Calculated properties

## ZnInGaO4 (space group R3m), Er on In's site, ordered model, neutral
DFT (r2SCAN) results
smallest eigenvalue of the on-site force-constant matrix of Er: 8.7 eV/Å²
middle eigenvalue of the on-site force-constant matrix of Er: 17.9 eV/Å²
on-site force constant of Er along the stiffest direction: 17.9 eV/Å²

## GaAs, Er_Ga defect, neutral charge state
hybrid DFT (HSE06) results
remark: from a small supercell, whose images affect the defect strongly
isotropic on-site force constant of Er: 10.9 eV/Å²

## 4H-SiC (space group P63mc), Er on Si's site, 4H polytype, quasi-cubic (k) Si site, charge -1
DFT (r2SCAN) results
smallest eigenvalue of the on-site force-constant matrix of Er: 20.9 eV/Å²
middle eigenvalue of the on-site force-constant matrix of Er: 24.1 eV/Å²
on-site force constant of Er along the stiffest direction: 24.1 eV/Å²

## GaN, Er_Ga defect, neutral charge state
DFT (r2SCAN) results
smallest eigenvalue of the on-site force-constant matrix of Er: 19.6 eV/Å²
middle eigenvalue of the on-site force-constant matrix of Er: 23.1 eV/Å²
on-site force constant of Er along the stiffest direction: 23.1 eV/Å²